First-principles data

Compound	Symmetry	Theory	Remark	Result
ordered Mg0.125Cd0.5Hg0.375Te	P3m1	DFT (r2SCAN)	-	harmonic mean of the directional hole effective masses 0.163 mₑ
Al1 Cd1 In1 S4	I-4	DFT (r2SCAN)	-	harmonic mean of the directional hole effective masses 0.785 mₑ; highest Γ-point phonon frequency of the simulation cell 442.9 cm^-1; E_mix (ref. CdIn2S4 and CdAl2S4, both I4/m) 4.116 meV/atom
Ba1 Li1 Sb2 Sc1	I-4m2	DFT (r2SCAN)	-	harmonic mean of the directional hole effective masses 0.454 mₑ
InB3N4	Pm	MGGAC	-	harmonic mean of the directional hole effective masses 0.437 mₑ
half-Heusler TiIrSb	-	DFT (PBEsol)	-	harmonic mean of the directional hole effective masses 0.574 mₑ; Voigt–Reuss–Hill shear modulus 67.04 GPa; E_VRH 178.1 GPa; elastic constant C11 252.4 GPa; elastic constant C12 133.1 GPa
LiYC	F-43m	DFT (r2SCAN)	-	harmonic mean of the directional hole effective masses 0.994 mₑ
ordered K0.25Rb0.75SrBi	I4mm	DFT (PBEsol)	doubtful	harmonic mean of the directional hole effective masses 0.828 mₑ
Na2AlGaS4	I-42m	WC	doubtful	harmonic mean of the directional hole effective masses 0.756 mₑ
SnGe3Si2N8	R-3m	GLLB-SC	-	harmonic mean of the directional hole effective masses 0.852 mₑ
Al3Ga2PAs4	Imm2	DFT (r2SCAN)	-	harmonic mean of the directional hole effective masses 0.235 mₑ
Zr2N2O	I4/mmm	WC	doubtful	harmonic mean of the directional hole effective masses 0.736 mₑ
Fr2CuAgTiS4	C222	DFT (r2SCAN)	-	harmonic mean of the directional hole effective masses 1.002 mₑ
β-BaHfP2O8	-	rMGGAC	doubtful	harmonic mean of the directional hole effective masses 2.812 mₑ
MgSiO3 (magnesium metasilicate)	Ibam	DFT (r2SCAN)	-	harmonic mean of the directional hole effective masses 2.147 mₑ
BaCa3O4	P4/mmm	DFT (r2SCAN)	-	harmonic mean of the directional hole effective masses 0.759 mₑ
Al1 In1 O3	R3m	DFT (r2SCAN)	doubtful	harmonic mean of the directional hole effective masses 1.509 mₑ
La4 O9 Sc2	P-3m1	DFT (r2SCAN)	-	harmonic mean of the directional hole effective masses 1.780 mₑ
Au2 O2 Sr1	I41/amd	DFT (PBEsol)	-	harmonic mean of the directional hole effective masses 0.268 mₑ
NaCaAsO4	I-4	DFT (PBEsol)	doubtful: two programs disagree under PBEsol	harmonic mean of the directional hole effective masses 6.658 mₑ
Cd1 F6 K1 Sc1	P312	r2SCAN+SOC	doubtful	harmonic mean of the directional hole effective masses 6.772 mₑ
Li2PbCl4	C2/m	rev-vdW-DF2	-	harmonic mean of the directional hole effective masses 1.152 mₑ
Mg1 O8 S2 Sr1	P-3m1	DFT (PBEsol)	doubtful	harmonic mean of the directional hole effective masses 2.337 mₑ
Sr6As3I2Cl	C2/m	PBEsol+D3(BJ)	-	harmonic mean of the directional hole effective masses 0.585 mₑ
Cs2Te5	C2/m	DFT (PBEsol)	doubtful: the gap is so narrow that the bands may be inverted	harmonic mean of the directional hole effective masses 0.347 mₑ
Al7 As2 P5	R3m	DFT (PBEsol)	-	harmonic mean of the directional hole effective masses 0.394 mₑ; Voigt–Reuss–Hill shear modulus 43.86 GPa; E_VRH 111.8 GPa; elastic constant C11 149.6 GPa; elastic constant C12 53.54 GPa
ordered PbSnS1.5Se0.5	R-3m	AK13	doubtful	harmonic mean of the directional hole effective masses 0.159 mₑ
ordered GaP0.8As0.2	I-4m2	DFT (r2SCAN)	-	harmonic mean of the directional hole effective masses 0.208 mₑ; Voigt–Reuss–Hill shear modulus 56.66 GPa; E_VRH 139.1 GPa; elastic constant C11 170.1 GPa; elastic constant C12 27.44 GPa
Ba1 Br6 Cs2 Mn1	P-3m1	DFT (PBEsol)	doubtful	harmonic mean of the directional hole effective masses 2.388 mₑ
Be1 Mg3 Te4	Cm	DFT (PBEsol)	-	harmonic mean of the directional hole effective masses 0.393 mₑ; Voigt–Reuss–Hill shear modulus 15.03 GPa; E_VRH 40.10 GPa; highest Γ-point phonon frequency of the simulation cell 437.3 cm^-1; isotropic Poisson ratio (VRH) 0.335; longitudinal wave speed c_L in a polycrystal 3.853 km s⁻¹
Cs3K3Br2ClI3	Cm	DFT (r2SCAN)	doubtful	harmonic mean of the directional hole effective masses 1.669 mₑ
Au1 Lu1 S1 Se1	R-3m	DFT (LDA)	-	harmonic mean of the directional hole effective masses 0.793 mₑ
Al1 Au1 S2	R-3m	MS-PBEl	-	harmonic mean of the directional hole effective masses 0.641 mₑ